At the r²SCAN level, Mn$_{3}$Fe$_{6}$Ga$_{3}$Ge$_{2}$ [No. 47] (remark: the magnetic order is undecided) shows a net magnetization of 1.5 Bohr magnetons per atom. According to r2SCAN+rVV10, Ag$_{3}$TaS$_{4}$ [No. 215] has a net magnetization of 0.0 Bohr magnetons per atom. According to r2SCAN+rVV10, CsBaBr$_{3}$ [No. 161] has a net magnetization of 0.0 Bohr magnetons per atom. According to r²SCAN, B-type Gd$_{2}$O$_{3}$ (remark: the magnetic order is undecided) has a net magnetization of 0.0 Bohr magnetons per atom. According to r²SCAN, Pd$_{6}$Ge$_{2}$P [No. 143] has a net magnetization of 0.0 Bohr magnetons per atom. At the r2SCAN+rVV10 level, wurtzite BeO [No. 186] shows a net magnetization of 0.0 Bohr magnetons per atom. At the r2SCAN+rVV10 level, guanajuatite (Bi$_{2}$Se$_{3}$) shows a net magnetization of 0.0 Bohr magnetons per atom. According to r2SCAN+rVV10, Li$_{2}$OsO$_{5}$ [No. 5] has a net magnetization of 0.0 Bohr magnetons per atom. According to r²SCAN, CaAuCl [No. 166] has a net magnetization of 0.0 Bohr magnetons per atom. At the r²SCAN level, CrB-type ZrAl shows a net magnetization of 0.0 Bohr magnetons per atom. According to rev-vdW-DF2, Pb$_{7}$BeI$_{16}$ [No. 8] has a net magnetization of 0.0 Bohr magnetons per atom. According to r²SCAN, Er$_{2}$Fe$_{2}$Tl [No. 65] (remark: 4f moments left out) has a net magnetization of 0.8 Bohr magnetons per atom. At the r²SCAN level, LaThPbAs [P4/nmm] shows a net magnetization of 0.0 Bohr magnetons per atom. At the r2SCAN+rVV10 level, Cs$_{2}$SnO$_{2}$ [No. 14] shows a net magnetization of 0.0 Bohr magnetons per atom. At the r²SCAN level, ThNiSb [No. 216] shows a net magnetization of 0.0 Bohr magnetons per atom. At the r²SCAN level, KNdTi$_{2}$O$_{6}$ [No. 123] (remark: 4f moments left out) shows a net magnetization of 0.0 Bohr magnetons per atom. According to r²SCAN, LaTeI [No. 14] has a net magnetization of 0.0 Bohr magnetons per atom. According to r2SCAN+rVV10, LiTiBi [No. 129] has a net magnetization of 0.0 Bohr magnetons per atom. According to r²SCAN, TlCaF$_{3}$ [No. 161] has a net magnetization of 0.0 Bohr magnetons per atom. At the r²SCAN level, LuCu$_{2}$InO$_{4}$ [No. 166] shows a net magnetization of 0.0 Bohr magnetons per atom. According to r²SCAN, Mg2SiO4 [Fddd] has a net magnetization of 0.0 Bohr magnetons per atom. According to r²SCAN, YBi$_{2}$MnO$_{8}$ [No. 12] has a net magnetization of 0.0 Bohr magnetons per atom. According to r2SCAN+rVV10, PbHfO$_{4}$ [No. 65] has a net magnetization of 0.0 Bohr magnetons per atom. According to r2SCAN+rVV10, WP$_{2}$ [No. 36] has a net magnetization of 0.0 Bohr magnetons per atom.